Simulation summary

## orthorhombic SrBr₂ (Pnma)
r2SCAN+rVV10 shifted to the HSE06 gap results
refractive index at long wavelengths: 1.77
electronic permittivity: 3.15
refractive index at 589 nm: 1.81
birefringence at long wavelengths: 0.006
birefringence at 589 nm: 0.007
Abbe number: 36

## C9H20Cl4N4O2Si (P21)
r2SCAN+rVV10 shifted to the HSE06 gap results
refractive index at long wavelengths: 1.64
electronic permittivity: 2.68
refractive index at 589 nm: 1.66
birefringence at long wavelengths: 0.067
birefringence at 589 nm: 0.071
Abbe number: 52

## monoclinic KMo₃O₆(PO₄)₂ (P2₁/m)
r2SCAN+U shifted to the HSE06 gap results
refractive index at long wavelengths: 2.00
electronic permittivity: 3.99
refractive index at 589 nm: 2.14
birefringence at long wavelengths: 0.184
birefringence at 589 nm: 0.367
onset of direct absorption at 1 per μm: 2.48 eV

## monoclinic RbHgF₂ (Pm)
r2SCAN shifted to the HSE06 gap results
refractive index at long wavelengths: 1.70
electronic permittivity: 2.88
refractive index at 589 nm: 1.74
birefringence at long wavelengths: 0.201
birefringence at 589 nm: 0.250
Abbe number: 19

## tetragonal BiAl₂S₄ (P4/nnc)
r2SCAN shifted to the HSE06 gap results
refractive index at long wavelengths: 2.46
electronic permittivity: 6.06
refractive index at 589 nm: 2.64
birefringence at long wavelengths: 0.084
birefringence at 589 nm: 0.083
Abbe number: 11

## monoclinic C₅H₆N₂OSe (P2₁/c)
r2SCAN+rVV10 shifted to the HSE06 gap results
refractive index at long wavelengths: 1.94
electronic permittivity: 3.75
refractive index at 589 nm: 2.03
birefringence at long wavelengths: 0.488
birefringence at 589 nm: 0.569
Abbe number: 11

## Rb2Al2V2O9 (P-1)
r2SCAN shifted to the HSE06 gap results
refractive index at long wavelengths: 1.72
electronic permittivity: 2.95
refractive index at 589 nm: 1.75
birefringence at long wavelengths: 0.083
birefringence at 589 nm: 0.091
Abbe number: 33

## monoclinic Cs₂Sr₂PuO₆ (C2/m)
r2SCAN shifted to the HSE06 gap results
refractive index at long wavelengths: 1.83
electronic permittivity: 3.35
refractive index at 589 nm: 1.88
birefringence at long wavelengths: 0.069
birefringence at 589 nm: 0.082
onset of direct absorption at 1 per μm: 2.71 eV

## orthorhombic C₄H₆CuO₅ (Pmn2₁)
r2SCAN+rVV10 shifted to the HSE06 gap results
refractive index at long wavelengths: 1.63
electronic permittivity: 2.66
refractive index at 589 nm: 1.65
birefringence at long wavelengths: 0.053
birefringence at 589 nm: 0.059
Abbe number: 49

## triclinic C₁₇H₁₉MnO₂ (P1̄)
r2SCAN+rVV10 shifted to the HSE06 gap results
refractive index at long wavelengths: 1.78
electronic permittivity: 3.18
refractive index at 589 nm: 1.82
birefringence at long wavelengths: 0.064
birefringence at 589 nm: 0.085
Abbe number: 28

## rhombohedral HgHfS₂ (R3m)
r2SCAN+rVV10 shifted to the HSE06 gap results
refractive index at long wavelengths: 3.19
electronic permittivity: 10.2
refractive index at 589 nm: 3.28
birefringence at long wavelengths: 0.260
birefringence at 589 nm: 0.569
onset of direct absorption at 1 per μm: 0.76 eV

## orthorhombic Li₄PbO₄ (Cmcm)
r2SCAN shifted to the HSE06 gap results
refractive index at long wavelengths: 1.93
electronic permittivity: 3.71
refractive index at 589 nm: 2.02
birefringence at long wavelengths: 0.104
birefringence at 589 nm: 0.105
Abbe number: 11

## tetragonal LaAcCr₂O₈ (I4̄m2)
r2SCAN+U shifted to the HSE06 gap results
refractive index at long wavelengths: 2.00
electronic permittivity: 4.01
refractive index at 589 nm: 2.07
birefringence at long wavelengths: 0.139
birefringence at 589 nm: 0.126
onset of direct absorption at 1 per μm: 2.36 eV

## orthorhombic ZnInCrS₄ (Imma)
r2SCAN shifted to the HSE06 gap results
refractive index at long wavelengths: 2.61
electronic permittivity: 6.81
refractive index at 589 nm: 2.81
birefringence at long wavelengths: 0.035
birefringence at 589 nm: 0.038
onset of direct absorption at 1 per μm: 2.83 eV

## monoclinic KCo(SeO₄)₂ (C2/m)
r2SCAN+U shifted to the HSE06 gap results
refractive index at long wavelengths: 1.83
electronic permittivity: 3.36
birefringence at long wavelengths: 0.027
birefringence at 589 nm: 0.035
Abbe number: 9.4
onset of direct absorption at 1 per μm: 3.00 eV

## spinel MgCo₂O₄
r2SCAN+U shifted to the HSE06 gap results
refractive index at long wavelengths: 2.18
electronic permittivity: 4.76
refractive index at 589 nm: 2.26
Abbe number: 20
onset of direct absorption at 1 per μm: 4.21 eV
theoretical onset above band gap: 0.06 eV

## triclinic C₁₈H₂₀Br₂N₄O₆ (P1̄)
r2SCAN+rVV10 shifted to the HSE06 gap results
refractive index at long wavelengths: 1.75
electronic permittivity: 3.05
refractive index at 589 nm: 1.79
birefringence at long wavelengths: 0.437
birefringence at 589 nm: 0.500
Abbe number: 22

## tetragonal CrPaGe₂O₈ (I4̄m2)
r2SCAN+U shifted to the HSE06 gap results
refractive index at long wavelengths: 2.06
electronic permittivity: 4.24
refractive index at 589 nm: 2.13
birefringence at long wavelengths: 0.004
birefringence at 589 nm: 0.021
Abbe number: 17

## Tl3Cd2I7 (Pbam)
r2SCAN+rVV10 shifted to the HSE06 gap results
refractive index at long wavelengths: 2.33
electronic permittivity: 5.43
refractive index at 589 nm: 2.48
birefringence at long wavelengths: 0.029
birefringence at 589 nm: 0.038
onset of direct absorption at 1 per μm: 3.10 eV

## K3TeO4F (P-43m)
r2SCAN shifted to the HSE06 gap results
refractive index at long wavelengths: 1.55
electronic permittivity: 2.42
refractive index at 589 nm: 1.57
Abbe number: 41
onset of direct absorption at 1 per μm: 5.10 eV
theoretical onset above band gap: 0.02 eV

## monoclinic Na₂HfSe₃ (C2/m)
r2SCAN shifted to the HSE06 gap results
refractive index at long wavelengths: 2.50
electronic permittivity: 6.26
refractive index at 589 nm: 2.76
birefringence at long wavelengths: 0.156
birefringence at 589 nm: 0.260
onset of direct absorption at 1 per μm: 2.88 eV

## monoclinic TlHgInF₂ (P2₁/m)
r2SCAN+rVV10 shifted to the HSE06 gap results
refractive index at long wavelengths: 3.06
electronic permittivity: 9.38
refractive index at 589 nm: 3.72
birefringence at long wavelengths: 0.858
birefringence at 589 nm: 1.270
onset of direct absorption at 1 per μm: 0.86 eV

## orthorhombic Ag₃VTe₄ (Pmn2₁)
r2SCAN+rVV10 shifted to the HSE06 gap results
refractive index at long wavelengths: 3.83
electronic permittivity: 14.7
refractive index at 589 nm: 3.65
birefringence at long wavelengths: 0.067
birefringence at 589 nm: 0.709
onset of direct absorption at 1 per μm: 1.02 eV

## tetragonal CsSb₄F₁₃ (I4̄)
r2SCAN shifted to the HSE06 gap results
refractive index at long wavelengths: 1.63
electronic permittivity: 2.66
refractive index at 589 nm: 1.65
birefringence at long wavelengths: 0.022
birefringence at 589 nm: 0.025
Abbe number: 41

## double perovskite Sr₂YReO₆
r2SCAN shifted to the HSE06 gap results
refractive index at long wavelengths: 2.39
electronic permittivity: 5.71
refractive index at 589 nm: 1.89
birefringence at long wavelengths: 0.321
birefringence at 589 nm: 1.505
onset of direct absorption at 1 per μm: 1.53 eV

## orthorhombic RbY₂Cu₃S₅ (Cmcm)
r2SCAN shifted to the HSE06 gap results
refractive index at long wavelengths: 2.56
electronic permittivity: 6.54
refractive index at 589 nm: 2.79
birefringence at long wavelengths: 0.083
birefringence at 589 nm: 0.133
onset of direct absorption at 1 per μm: 2.76 eV

## orthorhombic YAgBi₂S₅ (Cmc2₁)
r2SCAN shifted to the HSE06 gap with spin–orbit coupling results
refractive index at long wavelengths: 3.00
electronic permittivity: 9.02
refractive index at 589 nm: 3.52
birefringence at long wavelengths: 0.182
birefringence at 589 nm: 0.157
onset of direct absorption at 1 per μm: 1.55 eV

## triclinic C₂₈H₃₄CdN₆O₁₀ (P1̄)
r2SCAN+rVV10 shifted to the HSE06 gap results
refractive index at long wavelengths: 1.73
electronic permittivity: 2.99
refractive index at 589 nm: 1.77
birefringence at long wavelengths: 0.280
birefringence at 589 nm: 0.323
Abbe number: 24

## monoclinic Cs₃Ca₂PuO₆ (C2/m)
r2SCAN shifted to the HSE06 gap results
refractive index at long wavelengths: 1.90
electronic permittivity: 3.60
refractive index at 589 nm: 1.93
birefringence at long wavelengths: 0.036
birefringence at 589 nm: 0.035
Abbe number: 31

## orthorhombic SrSc₂S₄ (Pnma)
r2SCAN shifted to the HSE06 gap results
refractive index at long wavelengths: 2.49
electronic permittivity: 6.22
refractive index at 589 nm: 2.68
birefringence at long wavelengths: 0.074
birefringence at 589 nm: 0.104
onset of direct absorption at 1 per μm: 2.91 eV

## Cs2KWF6 (R-3m)
r2SCAN+U shifted to the HSE06 gap results
refractive index at long wavelengths: 1.54
electronic permittivity: 2.38
refractive index at 589 nm: 1.56
birefringence at long wavelengths: 0.001
birefringence at 589 nm: 0.001
onset of direct absorption at 1 per μm: 4.84 eV

## RbIO3 (Pmn21)
r2SCAN shifted to the HSE06 gap results
refractive index at long wavelengths: 1.87
electronic permittivity: 3.51
refractive index at 589 nm: 1.93
birefringence at long wavelengths: 0.119
birefringence at 589 nm: 0.137
Abbe number: 22